Calculated properties

Q: What does r2SCAN+rVV10 give for an O atom (in C4H10AlO; bonded to C and Al; accepting 2 H bonds from O) of the adsorbed product of the step O-H* + AlMe2(OiPr) → O-AlMe(OiPr)* + CH4 on a-SiO₂ (4.1 OH/nm²) (coverage 0.69 × 10¹⁴ cm⁻²) (remark: one small patch, and a learned potential made the glass; the surface is metastable, as it has a lower form; the product may have lower forms)?
A: The bond length O-C is 1.46 Å, the bond length O-Al is 1.78 Å, the shortest hydrogen-bond length from H to its acceptor (accepted from O) is 1.63 Å and the height above the adsorbate-free surface's top heavy atom is 0.8 Å.